Calculated properties

Task: estimate the DFT-LDA result for Mg$_{3}$Y$_{3}$Cu$_{2}$Ga (space group P$\bar{6}$2m) (remark: doubtful).
Answer: near-Fermi-level density of states (DOS, window half-width ≈ 0.2 eV) 0.689 states/eV per atom

Q: What does DFT (PBEsol) give for a neutral vacant nickel site in Mo$_{2}$NiAl$_{5}$ (space group P4/mmm) (calculated in a cell of 32 atoms)?
A: The near-Fermi-level density of states (DOS, window half-width ≈ 0.4 eV) is 0.589 states/eV per atom, the spin polarisation of the electronic states near the Fermi level is -13.90 %, the net spin magnetic moment per cell is 1.479 μ_B and the maximum site-projected spin moment is 0.369 μ_B.

Q: What does hybrid DFT (HSE06) give for pyrochlore Cd$_{2}$Ta$_{2}$O$_{7}$?
A: The computed band gap E$_{g}$ is 3.6 eV.
In the lab, Cd2Ta2O7 (Fd-3m) shows a band gap of 3.35 eV.

Q: What does MACE-MPA-0 (machine-learned potential) give for Pd4Te (space group P-421c)?
A: The average volume per atom is 17 Å3/atom.

Q: What does DFT (PBEsol) give for a (100)-cut slab of Pd$_{8}$CuIn$_{2}$ (slab thickness of about 13 Å, surface indexed in the ordered cell)?
A: The computed band gap E$_{g}$ is 0.0 eV.

Q: What does DFT (r2SCAN) give for Mg$_{2}$Pd$_{3}$As$_{2}$ (space group C2/m)?
A: The near-Fermi-level density of states (DOS, window half-width ≈ 0.2 eV) is 0.362 states/eV per atom.

Task: estimate the DFT (PBEsol) result for an iridium-for-ruthenium substitution in La$_{2}$RuCo$_{3}$ (space group P6$_{3}$/mmc) (on 1 of 6 sublattice sites).
Answer: substitutional energy -0.9 eV

Task: estimate the PBEsol+SOC result for a neutral vacant aluminum site (4-fold site) in Mg$_{2}$InAl$_{3}$O$_{8}$ (space group C2/m) (calculated in a cell of 28 atoms).
Answer: net spin magnetic moment per cell 3 μ_B, maximum site-projected spin moment 0.700 μ_B and magnitude of the largest atomic orbital magnetic moment 0.002 μ_B

Q: What does DFT (r2SCAN) give for the (1 0 0) face of PtTe$_{5}$ (space group Cmmm) (slab thickness = 4.1 Å) (remark: doubtful)?
A: The near-Fermi-level density of states (DOS, window half-width ≈ 0.2 eV) is 0.595 states/eV per atom.

Task: estimate the AM05 result for Rb$_{2}$ScInCl$_{6}$ (space group R$\bar{3}$).
Answer: computed maximum bandgap in the neighbourhood of the Fermi energy 2.970 eV and computed E$_{LUMO}$ − E$_{HOMO}$ 2.970 eV

Q: What does DFT-LDA give for a zinc-for-manganese substitution in Heusler MnFe$_{2}$Si (x_Zn = 25%)?
A: The near-Fermi-level density of states (DOS, window half-width ≈ 0.4 eV) is 0.747 states/eV per atom, the spin polarisation of the electronic states near the Fermi level is 58.15 %, the net spin magnetic moment per cell is 7.013 μ_B and the maximum site-projected spin moment is 2.089 μ_B.

Task: estimate the DFT (PBEsol) result for the (0 0 1) face of RuNiAl (space group Cmcm) (slab thickness = 9.4 Å).
Answer: average nearest-neighbour interatomic distance 2.503 angstrom, distance between the top and bottom atomic planes of the slab 7.721 angstrom and minimum atomic pair distance r$_{min}$ 2.466 angstrom